DFT results

- Ti17O24S10 [C2]: r2SCAN, of the electrons alone, at long wavelengths refractive index 2.726, birefringence 0.772
- Sr4Ga3Al3O13 [P-43n]: r2SCAN, of the electrons alone, at long wavelengths refractive index 1.644, birefringence 0.000
- La2AlO3N [I4mm]: r2SCAN, of the electrons alone, at long wavelengths refractive index 2.328, birefringence 0.008
- Mg2SnGeP4 [I-4]: r2SCAN, of the electrons alone refractive index 2.877, birefringence 0.108
- Cs2Al2As2O7 [Imm2]: r2SCAN, of the electrons alone, at long wavelengths refractive index 1.671, birefringence 0.048
- K2TaNbO6 [Pm]: r2SCAN, of the electrons alone, at long wavelengths refractive index 2.214, birefringence 0.060; vs experimental value: KTa0.5Nb0.5O3 (alloy): refractive index = 2.275 (film, at 488 nm)
- RuTeSe [P213]: r2SCAN, of the electrons alone, at long wavelengths refractive index 4.095, birefringence 0.000
- Rb2LiGaF6 [Fm-3m]: r2SCAN, of the electrons alone, at long wavelengths refractive index 1.478, birefringence 0.000
- AcGaO3 [Cm]: PBEsol, of the electrons alone, at long wavelengths refractive index 2.078, birefringence 0.099
- MgSO4 [Cmcm]: r2SCAN, of the electrons alone, at long wavelengths refractive index 1.583, birefringence 0.013; vs experimental value: refractive index = 1.56 (orthorhombic, at 589 nm, single value)
- CaNbO3(OH) [P21]: r2SCAN, of the electrons alone, at long wavelengths refractive index 2.028, birefringence 0.116
- BaTaNbO6 [P-1]: r2SCAN, of the electrons alone, at long wavelengths refractive index 2.162, birefringence 0.212
- Li2Pb2Te3 [R-3m]: r2SCAN, of the electrons alone, at long wavelengths refractive index 3.395, birefringence 0.405
- Cs3AuO [P63/mmc]: r2SCAN, of the electrons alone, at long wavelengths refractive index 2.060, birefringence 0.120
- CsLuO2 [R3m]: r2SCAN, of the electrons alone, at long wavelengths refractive index 1.982, birefringence 0.034
- RbCa(CO3)F [P-6m2]: r2SCAN, of the electrons alone, at long wavelengths refractive index 1.546, birefringence 0.112
- CsTaF6 [Ia-3]: r2SCAN, of the electrons alone, at long wavelengths refractive index 1.415, birefringence 0.000